Calculated properties

Compound & Case & Functional & Remark & d$_{TS}$(H–N) of the bond formed in the reaction [Å] & d$_{TS}$(Ta–N) of the bond formed in the reaction [Å] & N–H separation at the saddle point for the bond that breaks [Å] & Lower bound on the imaginary frequency of the transition state [cm^-1] \\
\hline
amorphous Si3N4 with 4.3 NH2 and 4.3 NH per nm² & reaction N-H* + Ta(NtBu)(NMe2)3 → N-Ta(NHtBu)(NMe2)3* (Ta(NtBu)(NMe2)3 = (tert-butylimido)tris(dimethylamido)tantalum), 1.16 nm² cell & r2SCAN+rVV10 & one patch of a glass that a learned potential made; the slab has a lower form & 1.29 & 2.48 & 1.34 & 1360 \\